Calculated properties

[r²SCAN+rVV10] 1T-TaS2(0001) slab, outermost layer S, subsurface Ta: outer atoms move out from slab middle (S) = 0.02 Å
[HSE] GdHoTi2O7 (space group Fd-3m, #227), random substitutional alloy (remark: The cell didn't keep the structure that is given, since the atoms of one kind of site moved 0.10 Å together, so its values are those of a distorted form; 4f levels left out): calculated band gap = 4.48 eV